{"compound": "silicon dioxide", "system": "(110) thin film, t ≈ 11 Å, outermost O atoms replaced with S", "method": "DFT-r2SCAN", "computed lowest direct band-gap energy E_dir [eV]": 3.566}
{"compound": "YCu₂Ge₂(100) slab", "space_group": "I4/mmm", "system": "d_slab = 8.0 Å", "method": "PET-OMat-S (machine-learned potential)", "E_surf [J/m²]": 1.31}
{"compound": "GaAl₂NAs₂(100) slab", "space_group": "Imm2", "system": "d_slab = 7.6 Å", "method": "DFT (LDA)", "remark": "doubtful: it includes the strain energy of another functional's geometry", "E_surf [J/m²]": 0.77}
{"compound": "NaLiNb₂O₆", "space_group": "R3", "method": "DFT-r2SCAN", "computed maximum gap around the Fermi energy [eV]": 3.615, "computed HOMO-LUMO energy gap ΔEHL [eV]": 3.615}
{"compound": "tetragonal strontium nickel molybdate", "system": "Fe substituting for Ni (Fe_Ni), 1-in-4 replacement", "method": "DFT-PBEsol", "remark": "doubtful", "total spin magnetic moment of the cell [μ_B]": 10, "maximum atom-resolved spin moment [μ_B]": 3.565}
{"compound": "In₃As₂Sb(100) slab", "space_group": "I-4m2", "system": "d_slab = 4.4 Å", "method": "DFT-r2SCAN", "E_surf [J/m²]": 0.43}
{"compound": "calcite-type FeBO3", "space_group": "R-3c", "method": "DFT-r2SCAN", "remark": "not the ground state; doubtful: two programs disagree under PBEsol", "DOS within ~0.4 eV of EF [states/eV per atom]": 0.037}
{"compound": "YSc₅N₆", "space_group": "P-3m1", "system": "neutral vacant N site (Va_N) (site 2 of 3), 36-atom cell, μi = μi(pure element)", "method": "DFT-PBE", "remark": "doubtful: it includes the strain energy of another functional's geometry", "ΔEf [eV]": 3.18}
{"compound": "B2NP", "space_group": "R3m", "system": "(11-20) surface, 7.3 Å film", "method": "DFT-PBE", "E_surf [J/m²]": 0.50}
{"compound": "TaMoN2", "space_group": "P-3m1", "system": "(10-10) surface, 9.9 Å film", "method": "DFT-PBEsol", "mean NN distance [Å]": 2.129, "film thickness t from the outermost nuclear positions [Å]": 8.708, "minimum nearest-neighbour distance [Å]": 2.087}
{"compound": "VBr3", "space_group": "R-3", "system": "sheet, 2 layers", "method": "DFT-HSE06", "electron affinity [eV]": 5.03}
{"compound": "Ti₃CN₂(10-10) slab", "space_group": "P-3m1", "system": "d_slab = 10.5 Å", "method": "vdW-DF-cx", "remark": "doubtful: it includes the strain energy of another functional's geometry", "E_surf [J/m²]": 3.48}
{"compound": "bismuth oxyselenide", "space_group": "I4/mmm", "system": "P substituting for Se (P_Se), 1-in-5 replacement", "method": "DFT-PBEsol", "remark": "doubtful", "total spin magnetic moment of the cell [μ_B]": 1}
{"compound": "GeBiSbTe4", "space_group": "P21/m", "system": "sheet, 1 layer", "method": "DFT (LDA)", "computed lowest direct band-gap energy E_dir [eV]": 0.973, "measured": "bulk GeBiSbTe4 (trigonal, R-3m): band gap 0.2 eV"}
{"compound": "Ta2Cr3NbC6", "space_group": "Pmmm", "method": "DFT (LDA)", "computed energy gap [eV]": 0.00}
{"compound": "TiIrO₄(100) slab", "space_group": "I-4m2", "system": "d_slab = 3.9 Å", "method": "SevenNet-0 (machine-learned potential)", "E_surf [J/m²]": 0.55}
{"compound": "TeSe", "space_group": "P2", "method": "rVV10", "average volume per atom [Å³ per atom]": 31.2}
{"compound": "beta-germanium(IV) nitride(0001) slab", "system": "d_slab = 6.2 Å", "method": "DFT (LDA)", "E_vac − E_VBM [eV]": 6.46}
{"compound": "KFe₂As₂(101) slab", "space_group": "I4/mmm", "system": "d_slab = 7.2 Å", "method": "DFT-PBE", "workfunction [eV]": 3.92}
{"compound": "TiTaC₂(10-10) slab", "space_group": "R-3m", "system": "d_slab = 3.6 Å", "method": "DFT-PBE", "workfunction [eV]": 3.65}
{"compound": "boron monoarsenide", "space_group": "P-6m2", "system": "free-standing 2D crystal, thickness of 4 layers", "method": "DFT-r2SCAN", "computed lowest direct band-gap energy E_dir [eV]": 0.722, "measured": "bulk BAs (F-43m): smallest direct gap 4.12 eV (298 K, ellipsometry)"}
{"compound": "Ti2VCN2", "space_group": "P-3m1", "method": "vdW-DF-cx", "remark": "doubtful", "DOS within ~0.2 eV of EF [states/eV per atom]": 0.463}
{"compound": "lead(II) selenide", "space_group": "Cmcm", "system": "free-standing 2D crystal, thickness of 4 layers", "method": "DFT (LDA)", "E_vac − E_VBM [eV]": 4.57}
{"compound": "stannous oxide", "space_group": "Pmn2₁", "system": "free-standing 2D crystal, thickness of 4 layers", "method": "HSE06@PBE", "electron affinity [eV]": 3.20, "measured": "SnO (P4/nmm): electron affinity 3.8 eV (printed film about 4 nm thick, UPS)"}